Relaxed structures from a DFT study of the In vacancy at the P core of the 30° Shockley partial in InP (F-43m)

They can include metastable forms and reference structures, such as a clean host or a free molecule. Learned potentials proposed many of the starting structures, and made any amorphous part.

The defect in the dipole's cell (In287P288, net moment 1 μB), relaxed in r2SCAN:
575
Lattice="22.3452 -20.4671 0.9988 21.172 20.4671 -0.9253 0 0 16.707" pbc="T T T"
P 13.013 9.8 -0.419
In 27.53 7.209 -0.255
P 27.505 9.763 -0.256
In 15.441 10.635 -0.286
In 29.903 10.609 -0.345
P 15.485 13.201 -0.261
P 17.878 6.378 -0.24
P 25.126 6.366 -0.198
In 20.294 7.223 -0.199
P 20.292 9.784 -0.214
In 22.706 10.637 -0.205
P 22.741 13.198 -0.163
In 17.913 14.046 -0.179
In 25.152 14.059 -0.195
In 25.189 3.811 -0.137
P 18.004 16.606 -0.086
P 25.293 16.614 -0.076
In 20.438 17.471 -0.059
In 22.899 0.408 0.018
In 15.671 0.406 0.07
In 27.981 -2.985 0.23
P 13.273 -0.388 0.215
P 32.98 -3.738 0.368
In 13.405 -2.915 0.384
In 32.952 -6.325 0.475
P 8.728 -7.324 0.61
In 11.127 -6.501 0.571
P 10.999 -3.963 0.833
In 6.537 -2.945 0.765
In 35.429 -2.944 0.833
P 6.716 -0.415 1.004
In 4.318 0.429 1.047
P 42.991 -0.436 1.097
In 40.594 0.428 1.151
P 4.461 2.991 1.244
P 35.642 -0.403 1.261
In 6.907 3.821 1.323
P 6.936 6.394 1.412
In 35.948 3.896 1.509
P 11.756 2.877 1.645
P 35.972 6.441 1.552
In 9.366 7.225 1.59
In 11.801 10.679 1.65
P 33.538 3.128 1.702
P 14.209 6.334 1.741
In 31.136 7.263 1.699
P 31.126 9.803 1.729
In 14.182 3.744 1.807
P 28.75 6.373 1.826
In 16.629 7.199 1.834
P 16.65 9.77 1.81
In 26.316 10.628 1.84
In 11.262 0.274 1.894
P 19.146 2.968 1.939
In 28.801 3.819 1.889
P 21.508 6.371 1.895
In 23.919 7.22 1.89
P 23.907 9.779 1.88
In 19.07 10.624 1.871
P 19.114 13.189 1.91
P 26.338 13.19 1.881
In 21.532 14.047 1.93
P 31.287 -0.452 2.018
P 26.406 2.961 1.954
In 21.558 3.813 1.961
P 21.626 16.606 2.022
In 24.047 17.477 1.996
P 24.148 -0.446 2.102
In 19.276 0.417 2.121
In 26.547 0.409 2.071
In 21.965 -16.621 2.242
P 16.874 -0.435 2.173
P 19.549 -17.48 2.287
P 22.016 -14.061 2.328
In 24.437 -13.213 2.335
In 21.983 -6.392 2.33
P 21.901 -3.838 2.252
In 17.051 -2.981 2.283
In 24.315 -2.997 2.262
In 33.537 0.659 2.262
In 17.207 -13.19 2.391
P 24.447 -10.651 2.364
P 17.199 -10.639 2.422
In 19.609 -9.792 2.369
In 26.869 -9.804 2.407
P 19.571 -7.238 2.35
P 26.852 -7.241 2.376
In 14.743 -6.403 2.443
P 14.659 -3.856 2.394
P 29.229 -3.831 2.351
In 31.656 -2.97 2.4
P 31.73 -10.663 2.545
In 29.275 -6.393 2.45
In 12.376 -9.862 2.559
P 12.367 -7.322 2.608
P 34.173 -7.208 2.59
In 7.588 -6.491 2.725
P 9.938 -3.113 2.662
In 36.612 -6.4 2.815
P 7.844 -3.926 2.783
P 36.681 -3.836 2.904
In 8.417 0.38 2.916
In 39.136 -3.01 3.006
P 3.047 -0.433 3.086
In 0.651 0.438 3.143
P 39.392 -0.457 3.225
In 37.012 0.391 3.322
P 8.133 2.96 3.415
P 37.118 2.966 3.56
In 10.559 3.777 3.691
P 10.59 6.357 3.706
In 34.775 7.259 3.663
In 32.357 3.985 3.805
P 32.343 6.504 3.795
In 13.005 7.223 3.808
P 13.015 9.801 3.756
In 29.913 10.59 3.84
P 15.452 2.932 3.93
P 17.86 6.353 3.933
In 27.534 7.212 3.918
P 27.506 9.763 3.921
In 15.439 10.64 3.887
P 15.474 13.208 3.915
P 30.019 2.967 3.967
In 17.88 3.785 4.003
In 25.189 3.809 4.035
P 25.131 6.363 3.975
In 20.278 7.208 3.975
P 20.284 9.772 3.96
In 22.698 10.632 3.97
P 22.739 13.195 4.008
In 17.903 14.044 3.998
In 25.152 14.059 3.978
P 25.296 16.621 4.034
P 12.957 -0.451 4.144
In 30.093 0.396 4.123
P 22.787 2.961 4.054
P 17.981 16.605 4.1
In 20.411 17.469 4.113
P 27.715 -0.457 4.196
P 20.542 -0.443 4.186
In 15.435 0.368 4.155
In 22.938 0.409 4.181
P 23.161 -17.471 4.328
In 25.593 -16.623 4.332
In 20.679 -2.993 4.333
In 18.344 -16.622 4.386
P 25.643 -14.059 4.426
In 20.807 -13.207 4.422
In 23.228 -9.8 4.449
P 23.199 -7.242 4.427
In 18.364 -6.392 4.441
P 18.276 -3.843 4.365
P 25.547 -3.845 4.37
In 27.968 -3.001 4.415
In 13.37 -2.941 4.407
P 18.395 -14.062 4.467
In 28.069 -13.206 4.488
P 20.811 -10.648 4.456
P 28.092 -10.639 4.508
In 15.997 -9.801 4.522
P 15.963 -7.253 4.513
In 25.618 -6.402 4.453
P 10.947 -3.901 4.52
P 32.993 -3.735 4.545
P 13.599 -10.671 4.626
In 30.52 -9.79 4.616
P 30.531 -7.213 4.559
In 11.1 -6.481 4.659
In 32.956 -6.324 4.652
P 8.72 -7.335 4.821
In 6.549 -2.939 4.891
P 6.83 -0.394 4.941
In 35.463 -2.985 4.998
In 4.372 0.429 5.121
In 33.567 0.65 5.195
P 42.921 -0.438 5.271
P 35.821 -0.465 5.435
In 40.531 0.432 5.355
P 4.47 2.987 5.415
In 6.905 3.842 5.472
P 6.935 6.406 5.587
In 35.967 3.896 5.664
P 35.978 6.439 5.74
In 9.368 7.223 5.768
In 11.801 10.677 5.825
P 11.812 2.88 5.872
P 33.569 3.102 5.854
P 14.221 6.358 5.923
In 31.133 7.271 5.909
P 31.128 9.808 5.924
In 14.231 3.785 6
In 28.793 3.825 6.037
P 28.747 6.378 6.002
In 16.644 7.21 6.01
P 16.652 9.777 5.983
In 19.073 10.625 6.045
In 26.299 10.605 6.018
P 19.148 2.964 6.101
P 26.401 2.962 6.129
In 21.561 3.807 6.129
P 21.505 6.364 6.067
In 23.915 7.208 6.061
P 23.892 9.764 6.055
P 19.113 13.188 6.081
P 26.296 13.157 6.062
In 21.53 14.049 6.098
In 24.052 17.486 6.133
P 16.871 -0.435 6.199
P 31.449 -0.395 6.19
In 19.278 0.41 6.227
P 21.629 16.608 6.176
P 24.131 -0.448 6.292
In 26.523 0.41 6.277
In 21.948 -16.615 6.42
P 21.897 -3.839 6.436
In 17.016 -2.979 6.415
In 24.311 -2.998 6.443
In 12.08 0.356 6.431
P 19.532 -17.476 6.466
P 22.008 -14.055 6.507
In 24.427 -13.201 6.509
P 24.445 -10.64 6.541
P 19.568 -7.236 6.536
In 21.98 -6.393 6.512
P 14.613 -3.859 6.472
P 29.249 -3.812 6.528
In 17.211 -13.187 6.569
P 17.198 -10.636 6.608
In 19.608 -9.79 6.55
In 26.868 -9.794 6.588
P 26.858 -7.23 6.555
In 14.738 -6.407 6.591
In 29.284 -6.378 6.628
In 31.678 -2.929 6.572
P 31.731 -10.666 6.723
In 12.371 -9.845 6.709
P 12.352 -7.301 6.712
P 34.171 -7.211 6.769
In 7.523 -6.478 6.914
In 9.901 -3.108 6.862
In 36.609 -6.401 7.001
P 7.524 -3.934 6.997
P 36.667 -3.836 7.107
In 39.115 -2.993 7.192
P 3.046 -0.42 7.172
In 7.679 0.434 7.215
In 0.647 0.434 7.265
P 39.315 -0.435 7.435
In 36.924 0.467 7.569
P 8.092 2.959 7.583
P 9.931 -0.641 7.71
P 37.106 3.016 7.753
In 34.762 7.278 7.842
In 10.565 3.736 7.901
P 10.573 6.325 7.882
P 13.01 9.794 7.933
In 32.358 3.884 7.959
P 32.356 6.435 7.968
In 12.992 7.216 7.988
In 29.902 10.627 8.015
P 15.535 2.977 8.11
P 29.991 2.995 8.136
P 17.885 6.387 8.111
In 27.533 7.209 8.098
P 20.283 9.78 8.139
P 27.508 9.763 8.098
In 15.438 10.632 8.063
In 22.695 10.626 8.148
P 15.48 13.199 8.089
In 30.173 0.454 8.239
P 22.785 2.961 8.23
In 17.943 3.832 8.178
In 25.189 3.811 8.213
P 25.128 6.365 8.152
In 20.301 7.223 8.152
P 22.707 13.182 8.187
In 17.908 14.044 8.17
In 25.113 14.035 8.158
P 25.152 16.588 8.238
In 15.83 0.439 8.342
P 17.998 16.605 8.261
In 20.43 17.471 8.283
P 13.493 -0.476 8.406
P 20.491 -0.433 8.354
P 27.778 -0.435 8.355
In 22.899 0.407 8.358
P 23.154 -17.475 8.495
In 25.579 -16.614 8.493
P 18.237 -3.827 8.523
P 25.553 -3.833 8.548
In 20.651 -2.984 8.501
In 18.346 -16.612 8.571
P 25.637 -14.053 8.594
In 20.806 -13.2 8.603
P 20.812 -10.641 8.637
In 23.228 -9.794 8.629
P 23.201 -7.234 8.607
In 18.342 -6.381 8.616
In 25.62 -6.391 8.63
In 13.533 -3.022 8.624
In 27.976 -2.983 8.586
P 18.394 -14.052 8.65
In 28.065 -13.208 8.665
P 28.09 -10.64 8.686
In 15.979 -9.789 8.7
P 15.935 -7.234 8.69
P 30.529 -7.215 8.736
P 32.983 -3.738 8.723
P 13.571 -10.637 8.809
In 30.518 -9.791 8.792
In 11.17 -6.57 8.846
In 32.954 -6.325 8.829
P 11.215 -4.056 8.804
P 8.736 -7.301 8.98
In 6.367 -3.001 9.099
In 35.434 -2.946 9.189
P 6.409 -0.444 9.229
In 4.079 0.467 9.348
P 42.977 -0.436 9.44
In 40.582 0.426 9.502
P 35.651 -0.405 9.619
P 4.418 3.005 9.595
In 6.874 3.833 9.659
P 6.923 6.395 9.766
In 35.949 3.906 9.869
P 35.97 6.452 9.92
In 9.363 7.213 9.944
P 9.984 -0.651 9.957
P 11.886 2.936 10.038
In 11.799 10.675 10.003
P 33.541 3.128 10.059
P 14.24 6.39 10.097
In 31.137 7.278 10.055
P 31.128 9.82 10.086
In 14.296 3.828 10.172
In 28.8 3.824 10.244
P 21.516 6.376 10.248
P 28.752 6.38 10.181
In 16.662 7.231 10.19
In 23.925 7.22 10.243
P 16.656 9.792 10.164
P 23.902 9.776 10.233
In 19.076 10.634 10.226
In 26.309 10.622 10.192
P 26.312 13.176 10.229
P 19.168 2.978 10.289
P 26.405 2.965 10.308
In 21.576 3.82 10.312
P 19.105 13.195 10.265
In 21.521 14.046 10.286
P 31.29 -0.45 10.373
In 12.249 0.423 10.418
In 26.538 0.412 10.425
P 21.593 16.604 10.378
In 24.005 17.474 10.357
P 16.937 -0.424 10.494
P 24.135 -0.441 10.456
In 19.33 0.426 10.462
P 19.54 -17.482 10.639
In 21.951 -16.617 10.593
P 21.88 -3.829 10.607
In 17.073 -2.976 10.637
In 24.3 -2.992 10.616
In 33.544 0.658 10.616
P 22.009 -14.058 10.681
In 17.206 -13.178 10.75
In 24.427 -13.206 10.687
P 24.443 -10.645 10.718
In 19.602 -9.782 10.727
P 19.557 -7.225 10.709
P 26.85 -7.235 10.731
In 21.972 -6.385 10.686
P 14.681 -3.846 10.748
P 29.228 -3.827 10.705
P 17.19 -10.624 10.785
In 26.863 -9.796 10.763
In 14.74 -6.397 10.796
In 29.274 -6.389 10.804
In 9.984 -3.107 10.837
In 31.657 -2.968 10.754
P 31.729 -10.673 10.898
In 12.368 -9.814 10.925
P 34.175 -7.212 10.944
P 12.346 -7.266 10.975
In 7.538 -6.439 11.075
P 7.58 -3.892 11.13
In 36.614 -6.402 11.169
In 7.844 0.425 11.16
P 36.689 -3.838 11.259
In 39.148 -3.011 11.365
P 2.986 -0.436 11.457
In 0.602 0.436 11.509
P 39.405 -0.459 11.59
In 37.023 0.389 11.681
P 8.147 2.933 11.725
P 37.121 2.965 11.913
In 34.769 7.296 12.024
In 10.606 3.741 12.079
P 10.583 6.329 12.052
P 32.345 6.513 12.147
P 13.012 9.799 12.112
In 32.359 3.991 12.158
In 13 7.221 12.169
In 15.438 10.642 12.245
In 29.92 10.65 12.185
P 15.521 2.982 12.3
P 30.02 2.973 12.321
P 17.884 6.383 12.29
P 25.14 6.374 12.331
In 20.3 7.225 12.331
In 27.543 7.231 12.273
P 20.291 9.785 12.315
P 27.52 9.785 12.272
In 22.703 10.636 12.324
P 15.475 13.21 12.272
In 25.14 14.055 12.332
P 22.792 2.967 12.413
In 17.939 3.823 12.363
In 25.193 3.817 12.392
P 22.73 13.195 12.363
In 17.905 14.047 12.36
P 25.227 16.613 12.414
P 27.712 -0.452 12.549
In 22.933 0.414 12.545
In 30.092 0.401 12.475
P 17.991 16.607 12.465
In 20.426 17.469 12.494
P 13.268 -0.437 12.61
P 20.532 -0.432 12.565
In 15.674 0.435 12.551
P 23.139 -17.473 12.68
In 18.346 -16.622 12.742
In 25.563 -16.609 12.687
P 18.255 -3.825 12.748
P 25.542 -3.84 12.721
In 20.667 -2.984 12.699
P 18.396 -14.06 12.821
P 25.631 -14.05 12.779
In 20.808 -13.205 12.779
In 28.058 -13.204 12.845
P 20.81 -10.645 12.809
In 23.226 -9.797 12.804
P 23.195 -7.238 12.779
In 18.349 -6.378 12.804
In 25.614 -6.397 12.807
In 13.454 -2.985 12.826
In 27.964 -2.996 12.766
P 28.09 -10.637 12.859
In 15.987 -9.776 12.886
P 15.942 -7.223 12.889
P 30.532 -7.211 12.909
P 32.997 -3.736 12.897
P 13.583 -10.626 12.999
In 30.518 -9.787 12.964
In 11.111 -6.343 13.041
In 32.958 -6.325 13.005
P 8.738 -7.268 13.149
P 11.046 -3.771 13.093
In 6.467 -2.979 13.259
P 6.746 -0.428 13.35
In 35.468 -2.987 13.352
In 4.321 0.427 13.491
In 33.57 0.651 13.551
P 42.942 -0.439 13.67
In 40.546 0.427 13.727
P 35.823 -0.467 13.788
P 4.454 2.986 13.752
In 6.895 3.817 13.813
P 6.934 6.388 13.922
In 35.968 3.899 14.013
P 35.98 6.442 14.084
In 9.362 7.228 14.108
P 11.848 2.926 14.233
P 33.571 3.104 14.205
In 11.8 10.677 14.181
P 14.233 6.381 14.279
In 31.136 7.288 14.255
P 16.661 9.791 14.339
P 31.128 9.828 14.263
In 14.259 3.813 14.36
In 28.795 3.833 14.391
P 21.513 6.372 14.426
P 28.751 6.389 14.356
In 16.655 7.226 14.366
In 23.922 7.218 14.417
P 23.904 9.776 14.409
In 19.082 10.635 14.402
In 26.31 10.623 14.369
P 19.125 13.197 14.44
P 26.318 13.178 14.41
P 31.45 -0.395 14.54
P 19.157 2.971 14.472
P 26.403 2.967 14.486
In 21.568 3.814 14.492
In 21.543 14.057 14.462
In 24.094 17.486 14.549
In 19.284 0.417 14.631
In 26.521 0.414 14.632
P 21.66 16.615 14.56
P 16.875 -0.424 14.665
P 24.129 -0.444 14.654
In 12.092 0.397 14.726
P 19.534 -17.479 14.822
In 21.95 -16.619 14.782
P 21.898 -3.836 14.792
In 17.009 -2.974 14.828
In 24.312 -2.995 14.798
P 22.01 -14.058 14.862
In 17.214 -13.184 14.921
In 24.428 -13.203 14.872
P 24.446 -10.642 14.894
In 19.609 -9.788 14.904
In 26.869 -9.795 14.941
P 19.567 -7.233 14.888
P 26.859 -7.231 14.905
In 21.979 -6.391 14.866
P 29.249 -3.812 14.877
In 31.678 -2.929 14.922
P 17.199 -10.632 14.959
In 14.723 -6.369 14.98
In 29.284 -6.378 14.979
P 14.591 -3.817 14.964
P 31.728 -10.662 15.068
In 12.355 -9.772 15.084
P 12.316 -7.211 15.118
P 34.172 -7.211 15.123
In 7.544 -6.439 15.254
P 7.581 -3.897 15.34
In 9.931 -2.947 15.345
In 36.609 -6.4 15.358
P 36.669 -3.835 15.463
In 39.118 -2.994 15.552
P 3.128 -0.422 15.607
In 7.826 0.426 15.558
In 0.711 0.426 15.66
P 39.317 -0.436 15.798
P 10.095 -0.517 15.949
In 36.926 0.466 15.923
P 8.092 2.977 15.917
P 37.109 3.014 16.101
In 10.545 3.781 16.249
P 10.567 6.362 16.219
In 34.762 7.273 16.183
In 32.358 3.886 16.309
P 32.355 6.437 16.313
In 12.991 7.221 16.347
P 15.504 2.958 16.475
P 29.992 2.995 16.487
In 17.913 3.818 16.54
In 30.175 0.454 16.59
P 22.784 2.962 16.592
P 20.493 -0.435 16.741
P 27.782 -0.437 16.705
P 23.172 -17.478 16.851
In 18.35 -16.615 16.925
In 25.601 -16.628 16.859
P 18.256 -3.833 16.901
P 25.56 -3.836 16.898
In 20.664 -2.986 16.866
P 18.398 -14.057 16.999
P 25.647 -14.064 16.95
In 20.81 -13.204 16.958
In 28.076 -13.222 17.016
P 28.093 -10.65 17.034
P 20.817 -10.645 16.986
In 23.233 -9.797 16.982
P 15.941 -7.239 17.048
P 23.206 -7.239 16.956
In 18.347 -6.386 16.975
In 25.625 -6.394 16.982
P 13.575 -10.642 17.143
In 15.983 -9.792 17.053
In 30.518 -9.793 17.143
P 30.528 -7.216 17.087
